Computed values

Calculations on the point defect N_i in zinc-blende AsGa (space group F-43m, No. 216) (charge 0, spin 1/2, about C2v symmetry, nucleus: Ga with 1 N at 1.92 Å and 3 As at 2.42 to 2.56 Å, 3.01 Å from the atom with the most spin, mean of 2 alike) with PBEsol on HSE06 geometries yield an integrated spin magnetization in the atom's Voronoi volume of 0.016 electrons.